formula & symmetry & method & heat of formation [eV atom⁻¹] \\
\hline
YPS & P4/nmm & DFT-r2SCAN & -1.7 \\
Ni3Cu2Ga2 & C2/m & DFT-r2SCAN & -0.2 \\
Ba$_3$Ru$_2$OsO$_9$ & R$\bar{3}$m & DFT-r2SCAN & -2.0 \\
RaSeCl & Immm & r2SCAN+rVV10 & -2.2 \\
AuTaS$_2$ & P$\bar{6}$m2 & DFT-r2SCAN & -0.9 \\
Ta$_6$VW$_5$ & Immm & DFT-r2SCAN & -0.1 \\
La$_2$PtGe$_3$ & Pmm2 & DFT-r2SCAN & -1.0 \\
Rb$_3$Pm$_2$AcTe$_6$ & C2/m & r2SCAN+rVV10 & -1.7 \\
EuMoH5 & P21/m & DFT-r2SCAN & -0.3 \\
KNaLiBr$_3$ & P2$_1$/m & r2SCAN+rVV10 & -1.8 \\
Cu$_6$Ag & I4/mmm & DFT-r2SCAN & 0.1 \\
Mg₂Pt₅CuB₂ & P4/mbm, no. 127 & DFT-r2SCAN & -0.6 \\
CaMn2Cl6 & C2/m & r2SCAN+U+rVV10 & -2.0 \\
KGaF$_4$ & Pnma & DFT-r2SCAN & -3.0 \\
Pd$_5$SnSb & P4/mmm & DFT-r2SCAN & -0.5 \\
Ca$_4$La$_2$As$_3$O$_2$ & I4/mmm & DFT-r2SCAN & -2.1 \\